At the LAK on r2SCAN geometries level, an In atom (bonded to 5 O; 3.99 Å from the defect) at interstitial H (charge +1; as a hydroxyl; nearest metals Zn at 2.2 Å, Zn at 2.4 Å, Zn at 2.7 Å, In at 2.7 Å and In at 2.9 Å) in InGaZnO4 in the amorphous phase (remark: such values missed their lab check, which had only other elements; a learned potential made the glass) shows a quadrupole coupling C_Q of ¹¹⁵In of 261 MHz.